According to HSE, the oxygen-vacancy–nitrogen complex near the interface of o-HfO2(100) grown on a-SiO2 (0.3 Å into the orthorhombic HfO2 from interface 1) (remark: one site in one model; a metastable level; includes a wider rearrangement of the stack; this method missed its lab check) has a trap level Et(+2/+1) referenced to EV of orthorhombic HfO2 of 2.20 eV and a trap level Et(+1/0) referenced to EV of orthorhombic HfO2 of 2.03 eV.